DFT results

compound  space group  system  method  remark  result
CrCo  P4/mmm, no. 123  (110)-oriented surface, thickness t = 5.2 Å  GGA-PBEsol  doubtful  average nearest-neighbor distance 2.397 angstrom; vertical distance between the film's topmost and bottommost nuclei 3.353 angstrom; minimum interatomic distance 2.389 angstrom
CuAl4  I4/m, no. 87  (001)-oriented surface, thickness t = 3.9 Å  GGA-PBEsol  -  average nearest-neighbor distance 2.572 angstrom; vertical distance between the film's topmost and bottommost nuclei 2.122 angstrom; minimum interatomic distance 2.572 angstrom
antifluorite Li2Te  Fm-3m, no. 225  (111)-oriented surface, thickness t = 3.7 Å  GGA-PBEsol  -  average nearest-neighbor distance 2.737 angstrom; vertical distance between the film's topmost and bottommost nuclei 1.502 angstrom; minimum interatomic distance 2.737 angstrom
TaP  P-6m2, no. 187  (11-20)-oriented surface, thickness t = 9.9 Å  GGA-PBEsol  -  average nearest-neighbor distance 2.480 angstrom; vertical distance between the film's topmost and bottommost nuclei 8.306 angstrom; minimum interatomic distance 2.443 angstrom
fluorite-type CoSi2  Fm-3m, no. 225  (110)-oriented surface, thickness t = 5.6 Å  GGA-PBEsol  -  average nearest-neighbor distance 2.276 angstrom; vertical distance between the film's topmost and bottommost nuclei 3.763 angstrom; minimum interatomic distance 2.263 angstrom
MgLiSn  F-43m, no. 216  (110)-oriented surface, thickness t = 9.0 Å  GGA-PBEsol  -  average nearest-neighbor distance 2.767 angstrom; vertical distance between the film's topmost and bottommost nuclei 7.388 angstrom; minimum interatomic distance 2.644 angstrom
strontiofluorite (SrF2)  -  (111)-oriented surface, thickness t = 13.3 Å  GGA-PBEsol  -  average nearest-neighbor distance 2.483 angstrom; vertical distance between the film's topmost and bottommost nuclei 11.60 angstrom; minimum interatomic distance 2.475 angstrom
WGe2  I4/mmm, no. 139  (110)-oriented surface, thickness t = 11.7 Å  GGA-PBEsol  -  average nearest-neighbor distance 2.586 angstrom; vertical distance between the film's topmost and bottommost nuclei 9.593 angstrom; minimum interatomic distance 2.535 angstrom
Cu3Se2  P-421m  (100) surface, 6.2 Å film  GGA-PBEsol  -  average nearest-neighbor distance 2.322 angstrom; vertical distance between the film's topmost and bottommost nuclei 5.955 angstrom; minimum interatomic distance 2.301 angstrom
ZrTi2N3  P-3m1, no. 164  (10-10)-oriented surface, thickness t = 8.0 Å  GGA-PBEsol  -  average nearest-neighbor distance 2.017 angstrom; vertical distance between the film's topmost and bottommost nuclei 6.770 angstrom; minimum interatomic distance 1.926 angstrom
ScNbSi2  Pmn21, no. 31  (010)-oriented surface, thickness t = 6.9 Å  GGA-PBE  -  average nearest-neighbor distance 2.493 angstrom; vertical distance between the film's topmost and bottommost nuclei 5.305 angstrom; minimum interatomic distance 2.400 angstrom
MgCdSSe  P3m1, no. 156  (11-20)-oriented surface, thickness t = 8.4 Å  GGA-PBE  -  average nearest-neighbor distance 2.490 angstrom; vertical distance between the film's topmost and bottommost nuclei 7.076 angstrom; minimum interatomic distance 2.389 angstrom
WC-type NbN  -  (11-20)-oriented surface, thickness t = 5.9 Å  GGA-PBE  -  average nearest-neighbor distance 2.119 angstrom; vertical distance between the film's topmost and bottommost nuclei 4.231 angstrom; minimum interatomic distance 2.057 angstrom
PtCo2Si6  Immm, no. 71  (001)-oriented surface, thickness t = 22.8 Å  GGA-PBEsol  -  average nearest-neighbor distance 2.309 angstrom; vertical distance between the film's topmost and bottommost nuclei 20.97 angstrom; minimum interatomic distance 2.242 angstrom
PtPd  I41/amd  (110) surface, 9.8 Å film  GGA-PBE  -  average nearest-neighbor distance 2.699 angstrom; vertical distance between the film's topmost and bottommost nuclei 8.361 angstrom; minimum interatomic distance 2.645 angstrom
WIrO4  Cmmm, no. 65  (010)-oriented surface, thickness t = 13.3 Å  LDA  -  average nearest-neighbor distance 1.947 angstrom; vertical distance between the film's topmost and bottommost nuclei 12.43 angstrom; minimum interatomic distance 1.900 angstrom
Ga3AlP3As  R3m, no. 160  (11-20)-oriented surface, thickness t = 3.9 Å  GGA-PBEsol  -  average nearest-neighbor distance 2.305 angstrom; vertical distance between the film's topmost and bottommost nuclei 2.626 angstrom; minimum interatomic distance 2.283 angstrom
HfZrO4  P21/c, no. 14  (010)-oriented surface, thickness t = 7.3 Å  GGA-PBEsol  -  average nearest-neighbor distance 2.003 angstrom; vertical distance between the film's topmost and bottommost nuclei 6.782 angstrom; minimum interatomic distance 1.976 angstrom
InBNAs  R3m, no. 160  (11-20)-oriented surface, thickness t = 5.2 Å  GGA-PBEsol  -  average nearest-neighbor distance 1.766 angstrom; vertical distance between the film's topmost and bottommost nuclei 3.837 angstrom; minimum interatomic distance 1.382 angstrom
K4OI2  I4/mmm, no. 139  (100)-oriented surface, thickness t = 13.4 Å  GGA-PBE  -  average nearest-neighbor distance 2.901 angstrom; vertical distance between the film's topmost and bottommost nuclei 10.99 angstrom; minimum interatomic distance 2.570 angstrom
As2Te3  C2/m, no. 12  2D form, 2-layer  PBE+D3(BJ)  -  average nearest-neighbor distance 2.740 angstrom; height difference Δz between the highest and lowest atoms 13.25 angstrom; avg. interlayer spacing 7.052 angstrom
Li2Ag2Cl3Br  R3m, no. 160  (11-20)-oriented surface, thickness t = 5.7 Å  GGA-PBEsol  -  average nearest-neighbor distance 2.402 angstrom; vertical distance between the film's topmost and bottommost nuclei 4.243 angstrom; minimum interatomic distance 2.289 angstrom
rock-salt HfN  Fm-3m, no. 225  (110)-oriented surface, thickness t = 19.3 Å  GGA-PBE  -  average nearest-neighbor distance 2.229 angstrom; vertical distance between the film's topmost and bottommost nuclei 17.49 angstrom; minimum interatomic distance 2.143 angstrom
NiP2SnSe6  C2, no. 5  2D form, 2-layer  rev-vdW-DF2  -  average nearest-neighbor distance 2.347 angstrom; height difference Δz between the highest and lowest atoms 10.05 angstrom; avg. interlayer spacing 6.620 angstrom